## α-cristobalite SiO2(101) surface with 4.9 single silanol groups per nm², C atom (in a molecule with no bond to the surface; bonded to 3 H and N; one of 6 alike) of intact adsorbed ZrCp(NMe2)3, surface concentration Γ = 0.61 nm⁻²
HSE06 ΔSCF on r2SCAN+rVV10 geometries results
remark: not checked against measurements; at best metastable, as a reacted form is lower
XPS chemical shift of C 1s relative to carbon bonded to 3 H and N in gaseous cyclopentadienyl tris(dimethylamino)zirconium: 0.08 eV